Simulation summary

When triclinic vanadium molybdenum telluride V$_{2}$MoTe$_{6}$ (space group P$\bar{1}$) is calculated with r2SCAN+rVV10 (remark: doubtful), the theoretical bandgap energy is 0.00 eV. We ran r2SCAN+D3(BJ) on monoclinic C$_{4}$H$_{10}$N$_{2}$S$_{4}$ (space group P2$_{1}$/c) and found that its minimum distance from C to its nearest neighbors is 1.086 Å and its maximum first-shell bond length around carbon is 1.458 Å.